DFT results

α-cristobalite SiO2(101) with 4.9 single silanols per nm², band of the O-H stretch of weakly hydrogen-bonded OH bonded to Si (mixed with the O-H stretch of hydrogen-bonded OH bonded to Hf; one mode per cell) at the reacting site after the step O-HfBr3* + H2O → O-HfBr2(OH)* + HBr (earlier: HfBr4 binds at O-H and loses Br as HBr), 1.6 nm² cell | rev-vdW-DF2 (remark: the product may have lower forms) | mean bond length ⟨r⟩ of the stretching bonds 0.983 angstrom
free-standing ZrO2 slab (parent phase: monoclinic P21/c, orientation: (-111), cation layers: 6), clean film with 2 Gd on the Zr sublattice and 1 O vacancy per cell (A = 44 Å²), Gd in the second-outermost cation layer | r2SCAN+rVV10 (remark: not checked against measurements; includes a move of the O vacancy to the surface; the k-mesh can miss a band edge; 4f levels left out) | electron affinity of the surface near the dopants 2.48 eV | calculated E_gap (counting any surface states) 4.03 eV